With r²SCAN+U, we obtain for orthorhombic RbV(HPO3)2 [No. 36] (absolute temperature 300 K) a cubic forces at classical thermal displacements percent of harmonic of 15, a four phonon percent of heat carrying phonons scattering of 19 and a tunnelling percent of conductivity of 18. With r²SCAN, we obtain for scheelite-type EuVO4 (absolute temperature 600 K) a cubic forces at classical thermal displacements percent of harmonic of 21, a four phonon percent of heat carrying phonons scattering of 7 and a tunnelling percent of conductivity of 14. With r²SCAN+rVV10, we obtain for Sr5CaTe6 [C2/m] (at 300 K) a cubic forces at classical thermal displacements percent of harmonic of 20 and a four phonon percent of heat carrying phonons scattering of 12. With r²SCAN, we obtain for arsenopyrite-type RuSbTe [No. 14] (absolute temperature 300 K) a cubic forces at classical thermal displacements percent of harmonic of 12, a four phonon percent of heat carrying phonons scattering of 3 and a tunnelling percent of conductivity of 1.